We ran PET-MAD-S 1.6 (machine-learned potential) on NbSiC2 in R3m and found that its volume is 12.2 A^3/atom.
When KCoSiO<sub>4</sub> in Cc, monoclinic is calculated with r²SCAN, the magnetic moment per atom is 0.00 μ_B/atom.